DFT results

DFT (PBEsol) run on BAlAsSb (space group Pmm2, orthorhombic) finished: maximum distance from As to its first-shell neighbors = 2.432 Å
DFT (PBEsol) run on GaInAsSb (space group Pmm2, orthorhombic), -3% (001) biaxial strain finished: maximum distance from As to its first-shell neighbors = 2.622 Å, strain along the (001) plane normal = 2.957 %
DFT (PBE) run on Ga₆PAs₂Sb₃ (space group Pm, monoclinic), [001] axis strained uniaxially by +0.75% finished: maximum distance from As to its first-shell neighbors = 2.537 Å, average lateral strain = -0.167 %
DFT (r2SCAN) run on B6N5As (space group Cm), at 12 GPa finished: maximum distance from As to its first-shell neighbors = 1.887 Å, volume change = -3.721 %
DFT (PBEsol) run on LuSbAs (space group C2, monoclinic), [010] axis strained uniaxially by -1.5% finished: maximum distance from As to its first-shell neighbors = 3.200 Å, average lateral strain = 0.392 %
DFT (LDA) run on Al4P3As (space group Amm2) finished: maximum distance from As to its first-shell neighbors = 2.420 Å
rev-vdW-DF2 run on MnBaAsCl (space group Cm, monoclinic), +2.4% (001) biaxial strain finished: maximum distance from As to its first-shell neighbors = 2.661 Å, strain along the (001) plane normal = -2.010 %
DFT (PBE) run on Ba4MgZnAs4 (space group I222) finished: maximum distance from As to its first-shell neighbors = 2.694 Å
DFT (PBE) run on AlNiPtAs (space group Pmn2₁, orthorhombic), -0.75% (001) biaxial strain finished: maximum distance from As to its first-shell neighbors = 2.857 Å, strain along the (001) plane normal = 1.040 %
PBE+D3(BJ) run on Zn₂AsBr (space group P2, monoclinic), -0.8% (001) biaxial strain finished: maximum distance from As to its first-shell neighbors = 2.529 Å, strain along the (001) plane normal = 0.511 %
PBE+D3(BJ) run on Bi4AsTe4Cl (space group C2/m), -3% biaxial strain in the (100) plane finished: maximum distance from As to its first-shell neighbors = 3.019 Å, strain along the (100) plane normal = 3.446 %
DFT (PBE) run on enargite (Cu₃AsS₄), +1% (001) biaxial strain finished: maximum distance from As to its first-shell neighbors = 2.318 Å, strain along the (001) plane normal = -0.704 %
DFT (PBEsol) run on Al₂In₂BAs₅ (space group Cm, monoclinic), -2% (001) biaxial strain finished: maximum distance from As to its first-shell neighbors = 2.623 Å, strain along the (001) plane normal = 1.767 %
DFT (r2SCAN) run on In3GaSbAs3 (space group Pmm2), -1% biaxial strain in the (001) plane finished: maximum distance from As to its first-shell neighbors = 2.646 Å, strain along the (001) plane normal = 1.018 %
PBE+D3(BJ) run on InTaAs2Cl2 (space group Pm), +0.8% biaxial strain in the (001) plane finished: maximum distance from As to its first-shell neighbors = 2.667 Å, strain along the (001) plane normal = -0.266 %
DFT (LDA) run on AlGa₅P₅As (space group Cm, monoclinic), pressurized to 1 GPa finished: maximum distance from As to its first-shell neighbors = 2.426 Å, volume change = -1.196 %